Task: estimate the GGA-PBEsol result for tantalum niobium nitride (TaNb2N3) [Immm] (at 3 GPa).
Answer: average volume per atom 10.4 Å^3/atom

Q: What does r²SCAN give for gold silver chloride (AuAgCl6) [P312] (at 1 GPa)?
A: The average volume per atom is 22.9 Å^3/atom.

Task: estimate the GGA-PBEsol result for intermetallic Fe3Pd2Ni [Imma].
Answer: average volume per atom 12.4 Å^3/atom

Q: What does HSE give for cesium sodium zinc sulfide (CsNaZnS2) [C2/c] (+1.5% [100] uniaxial strain)?
A: The average volume per atom is 26.8 Å^3/atom.